First-principles data

Ge₈SSe₇ (space group #8), Sb_Se defect (site 1 of 5), 1 out of 14
functional: r²SCAN+rVV10
substitution energy: 1.70 eV

Cr3Si-type Nb₃Si, Cd_Nb defect, 1 out of 24
functional: hybrid DFT (HSE06)
substitution energy: 0.91 eV

Bi4Si3O12 (space group I-43d), Zn substituting for Bi, 1 in 8
functional: DFT (r2SCAN)
substitution energy: 2.31 eV

Y₂Ir₂O₇ (space group #227), N_O defect (next to 2 Ir), 1 out of 28
functional: DFT (PBEsol)
substitution energy: 2.57 eV

Zr5Si3N (space group P63/mcm), Ge substituting for Si, 1 in 12
functional: PET-MAD-S 1.6 (machine-learned potential)
substitution energy: 0.01 eV

Rb₂LaOsO₆ (space group #225), Zr_La defect, 1 out of 4
functional: BEEF-vdW
substitution energy: 0.34 eV

Y5SnS4 (space group I4/m), C substituting for S, 1 in 12
functional: DFT (r2SCAN)
remark: doubtful
substitution energy: 2.93 eV

La₃Te₄ (space group #220), Cl_Te defect, 1 out of 16
functional: DFT (PBEsol)
substitution energy: -0.41 eV

AgCu₆ (space group #139), Pt_Ag defect, 1 out of 5
functional: r²SCAN+SOC
remark: doubtful: it includes the strain energy of another functional's geometry
substitution energy: -0.68 eV

Ba₂MgAg₇ (space group #115), Au_Mg defect, 1 out of 4
functional: r²SCAN+SOC
remark: doubtful: it includes the strain energy of another functional's geometry
substitution energy: -0.35 eV

CaMgLaAg (space group #99), Li_Mg defect, 1 out of 8
functional: DFT (PBEsol)
substitution energy: 0.26 eV

Ni2In-type MnCoGe, Au_Co defect, 1 out of 12
functional: DFT (PBEsol)
substitution energy: 1.56 eV

In₅Ga₃Se₈ (space group #6), I_Se defect (site 8 of 8), 1 out of 16
functional: r²SCAN+rVV10
substitution energy: 1.26 eV

Ta₄FeP (space group #124), Ni_Fe defect, 1 out of 4
functional: MS-PBEl
remark: doubtful: it includes the strain energy of another functional's geometry
substitution energy: -0.59 eV

L12 PdCu3 (space group Pm-3m), V substituting for Pd, 1 in 8
functional: MACE-MPA-0 (machine-learned potential)
substitution energy: 1.20 eV

Zr₅Te₆ (space group #164), Pb_Zr defect (site 4 of 4), 1 out of 15
functional: SG4
remark: doubtful: it includes the strain energy of another functional's geometry
substitution energy: 2.64 eV

CrPd₆Zn (space group #47), Ni_Pd defect (next to 2 Cr, 8 Pd and 2 Zn), 1 out of 24
functional: hybrid DFT (HSE06)
remark: doubtful
substitution energy: -0.38 eV

YScO₃ (space group #146), La_Sc defect (site 2 of 2), 1 out of 8
functional: r²SCAN+rVV10
substitution energy: 0.09 eV

Ga₃AlNP₃ (space group #25), In_Al defect, 1 out of 4
functional: r²SCAN+rVV10
substitution energy: 1.12 eV

tetragonal BaTiO₃ (space group #99), Rb_Ba defect, 1 out of 8
functional: r²SCAN+rVV10
remark: doubtful: it includes the strain energy of another functional's geometry
substitution energy: 5.16 eV

MnFe₃Ni₈ (space group #22), Mo_Fe defect (next to 12 Ni), 1 out of 9
functional: DFT (r2SCAN)
substitution energy: 0.56 eV

CaLaPd5P2 (space group P4/mmm), Y substituting for La, 1 in 4
functional: PET-MAD-S 1.6 (machine-learned potential)
substitution energy: 0.14 eV

SrIn₂SnO₆ (space group #146), Ca_Sr defect, 1 out of 4
functional: DFT (r2SCAN)
substitution energy: -0.33 eV

fluorite-type PtAl₂, Cr_Pt defect, 1 out of 8
functional: DFT (r2SCAN)
substitution energy: 4.37 eV